Computed values

According to HSE06, Zn2CdO3(100) surface [I-4m2, no. 119] (5.0 Å thin film) has an electron affinity χ of 4.07 eV.
According to HISS, ordered Mg0.5Cd0.5S(100) surface [P-4m2, no. 115] (10.2 Å thin film) has an electron affinity χ of 3.41 eV.